Computed values

monoclinic hafnium dioxide, ruthenium on the hafnium site, net magnetization 3 μB (q = +1), 2 μB (q = 0) by r2SCAN + one-dimensional multiphonon theory with HSE06 coupling (remark: the host also self-traps holes; depends on where the coupling is taken; such values missed their lab check badly, and real capture can be far faster) → direct non-radiative multiphonon capture cross-section for holes at 300 K, defect initially in charge state 0 6.2e-18 cm²
GaN (gallium(III) nitride), gallium-site vacancy next to boron on the gallium site, overall spin moment 1 μB when the defect charge is +2, 0 μB when it is +1, metastable arrangement when it is +1 by HISS + one-dimensional multiphonon theory with HSE06 coupling (remark: the same atoms are lower as another defect; the spin is unsure; may be a broken-symmetry spin state; such values missed their lab check badly, and real capture can be far faster) → direct non-radiative multiphonon capture cross-section for holes at 300 K, defect initially in charge state +1 2.6e-18 cm²